First-principles data

non-crystalline Ga-Zn oxide of metal composition Ga:Zn = 1:5, Ga atom (bonded to 4 O at 1.82 to 1.91 Å), defect-free, quenched sample 2 by HSE06 on r2SCAN geometries (remark: such values missed their lab check; a learned potential made the glass) → nuclear quadrupole coupling constant C_Q of ⁷¹Ga 14.2 MHz
gaseous CoCl(NH2)⁻, triplet, anion of: amidochlorocobalt by ωB97X-D3(BJ) → Co–Cl interatomic distance 2.198 Å, Co–N interatomic distance 1.883 Å, chlorine–cobalt–nitrogen angle 175 degrees
bare Ru(0001), octylphosphonic acid adsorbed, 1.57 nm² cell by transition-state theory on optB88-vdW//r2SCAN+rVV10 (remark: not checked against measurements; crowded by its periodic images) → Arrhenius activation energy E_a,des for desorption of the intact molecule, T = 250 °C 2.09 eV, log10(k_des/s⁻¹) for molecular desorption at 150 °C -4.6, log10(k_des/s⁻¹) for molecular desorption at 250 °C 0.2, log10(k_des/s⁻¹) for molecular desorption at 350 °C 3.4, log10(k_des/s⁻¹) for molecular desorption at 450 °C 5.7
a-In–Ga–Zn–O with cation ratio In:Ga:Zn = 1:2:1, In atom (bonded to 6 O at 2.09 to 2.48 Å), defect-free, quenched sample 4 by r2SCAN with semicore states (remark: such values missed their lab check, which had only other elements; a learned potential made the glass) → ¹¹⁵In quadrupole coupling C_Q (eQV_zz/h) 167 MHz
clean (10-10) facet of GaN, etch step NF3(g) → 3 F (each on 1 Ga) + N (on 1 N), which frees N2 (NF3 breaking its N-F bond), 0.99 nm² cell by r2SCAN+rVV10 → fluorine–nitrogen separation in the transition state for the bond that breaks 1.63 Å, TS imaginary frequency (lower bound) 260 cm-1
thermal ALD of RuAl on Al-terminated RuAl(100) from Ru(dmbd)(CO)3, then Al(CH3)3, then H2, doses: 10 Pa for 2 s then 100 Pa for 10 s then 100 Pa for 10 s, with 5 s purges, dmbd: 2,3-dimethylbutadiene by a mean-field microkinetic model on RPBE//rev-vdW-DF2 (worse than guessing on published processes) (remark: this model missed its lab check; growth from the precursor alone may be false; the model has no sink for the precursor's carbon, so any that stays limits growth; no growth of RuAl; that may be false, as this functional puts deposition too far uphill; the co-reactant alone keeps depositing its own metal; not yet steady) → net Al atom uptake per ALD cycle at 400 °C 0.12 atoms/nm², net Ru atom uptake per ALD cycle at 400 °C 0.00 atoms/nm²
OH-terminated amorphous SiO2 (4.1 OH nm⁻²), band of the O-H stretch of hydrogen-bonded OH bonded to Si (one mode per cell) at the reacting site after the step O-H* + O-SiMe2(NMe2)* → (O)2SiMe2* + HNMe2 (earlier: SiMe2(NMe2)2 binds at O-H and loses NMe2 as HNMe2), 1.5 nm² cell by rev-vdW-DF2 (remark: one small patch, and a learned potential made the glass; the product may have lower forms) → average interatomic distance in the bonds that stretch 0.986 Å
m-HfO2 (100) slab in vacuum (P21/c, 8 cation layers), bare by r2SCAN+rVV10 (remark: the same calculation in HSE06 missed its lab check; the k-mesh can miss a band edge) → bulk-referenced ionization potential (average of the two surfaces) 7.93 eV
TS2 of the aqueous Si(NH2)3-CH2SiH3 + F⁻ reaction (Si–C cleavage, cluster model of SiCN), 3 further explicit waters, etchant at 1 mol/L, associative path; at this point: Si-C breaks and H transfer by ωB97M-V/SMD//B3LYP-D4 → Wiberg bond index of the Si–C bond to the leaving group 0.11, q_IAO(central Si) 1.83 e, leaving-carbon IAO charge -1.24 e
TiO2 anatase, (100) film at +0.5% biaxial strain, space group Imma, the ideal anatase cell's axes, single domain at 0 K and fixed strain by r2SCAN+rVV10 with PBEsol's Born charges and ε∞ (remark: this method missed its lab check) → Tr(ε_static)/3 48.9, static out-of-plane permittivity 55.1, static dielectric constant along a 55.1, static ε_r along b 63.5, static relative permittivity along the c axis 28.1
*Al(N(CH3)2)3Cl → *Al(N(CH3)2)3 + *Cl on NiAl(110) (Al/Ni termination) by RPBE//rev-vdW-DF2 → E_TS − E_IS, with the adsorbed reactant as initial state 0.41 eV
N2O on the wurtzite ZnO(10-10) facet, hydroxylated with 3.0 terminal and 3.0 bridging OH per nm² and carrying 3.0 H2O per nm², coverage 0.75 per nm², intact by r2SCAN+rVV10 → sum of the net atomic Bader charges over the adsorbate -0.02 e, VL shift upon adsorption -0.02 eV